Computed values

Within DFT-r2SCAN, BeHg2Zn2Se5 [#119] is found to have a minimum optical phonon frequency ω_min at the Γ point (imaginary modes negative) of 22.00 cm⁻¹, an average lattice thermal conductivity at 300 K of 1.675 W/m-K, a lattice thermal conductivity perpendicular to the c axis at 300 K of 2.070 W/m-K and a mean phonon thermal conductivity κ_ph at 300 K, excluding phonon-isotope scattering of 1.697 W/m-K. Within PET-OMat-S+D3(BJ) (machine-learned potential), CdZn3S3Se [#160] is found to have a minimum optical phonon frequency ω_min at the Γ point (imaginary modes negative) of 59.88 cm⁻¹, an average lattice thermal conductivity at 300 K of 10.71 W/m-K, a lattice thermal conductivity perpendicular to the c axis at 300 K of 10.66 W/m-K, a κ_L,c(300 K) of 10.82 W/m-K and a mean phonon thermal conductivity κ_ph at 300 K, excluding phonon-isotope scattering of 11.09 W/m-K. Within DFT-r2SCAN, PtSn3S7Se [#160] is found to have a minimum optical phonon frequency ω_min at the Γ point (imaginary modes negative) of 68.54 cm⁻¹, an average lattice thermal conductivity at 300 K of 8.358 W/m-K, a lattice thermal conductivity perpendicular to the c axis at 300 K of 7.229 W/m-K, a κ_L,c(300 K) of 10.62 W/m-K and a mean phonon thermal conductivity κ_ph at 300 K, excluding phonon-isotope scattering of 8.506 W/m-K. MgZn4S4Se [R3m] (+2% biaxial strain in the (0001) plane) was studied in DFT-r2SCAN, where its minimum optical phonon frequency ω_min at the Γ point (imaginary modes negative) equals 44.12 cm⁻¹, its average high-frequency dielectric constant equals 5.235, its n_avg (long-wavelength limit, mean over directions) equals 2.288 and its signed birefringence (n_ε − n_ω) equals -0.047. Within DFT-r2SCAN, BaPdTe [#216] (in the unit cell of CaPdTe) is found to have a minimum optical phonon frequency ω_min at the Γ point (imaginary modes negative) of 110.8 cm⁻¹. Within DFT-r2SCAN, HfZr3Mo4N4 [#107] is found to have a minimum optical phonon frequency ω_min at the Γ point (imaginary modes negative) of 128.5 cm⁻¹. Within DFT-PBEsol, In2Ga5P4As3 [#8] is found to have a minimum optical phonon frequency ω_min at the Γ point (imaginary modes negative) of 50.00 cm⁻¹. Within DFT-r2SCAN, ZrAg5 [#65] (in the unit cell of ZrPd5) is found to have a minimum optical phonon frequency ω_min at the Γ point (imaginary modes negative) of 129.6 cm⁻¹. Within DFT-PBEsol, Mg2Zn2TeS3 [Cm] is found to have a minimum optical phonon frequency ω_min at the Γ point (imaginary modes negative) of 47.69 cm⁻¹. Within MACE-MPA-0 (machine-learned potential), Hg2Zn2S3Te [#156] is found to have a minimum optical phonon frequency ω_min at the Γ point (imaginary modes negative) of 20.37 cm⁻¹. Within DFT-PBEsol, Ti3AuN [#221] (+2% (001) biaxial strain) is found to have a minimum optical phonon frequency ω_min at the Γ point (imaginary modes negative) of 126.1 cm⁻¹. Within DFT-HSE06, Mg3N2 [P63/mmc] (-2.25% biaxial strain in the (0001) plane) is found to have a minimum optical phonon frequency ω_min at the Γ point (imaginary modes negative) of 140.4 cm⁻¹.